Simulation summary

Within WC, B2 TiZn in Pm-3m (under biaxial strain of -0.8% in the (001) plane) is found to have an elastic strain energy of 0.457 meV per atom and a mean in-plane stress (negative in compression) of -0.571 GPa.
Within PET-MAD-S 1.6 (machine-learned potential), La2BiSb3 in Aem2 (under biaxial strain of -2% in the (001) plane) is found to have an elastic strain energy of 7.705 meV per atom and a mean in-plane stress (negative in compression) of -2.040 GPa.
Within CHGNet 0.3.0 (machine-learned potential), SnSiS2Se2 in C2 (under biaxial strain of +1.5% in the (001) plane) is found to have an elastic strain energy of 0.740 meV per atom and a mean in-plane stress (negative in compression) of 0.268 GPa.
AgInBr2 in P-3m1 (+4.5% biaxial strain in the (0001) plane) was studied in PBE, where its elastic strain energy equals 9.464 meV per atom and its mean in-plane stress (negative in compression) equals 1.140 GPa.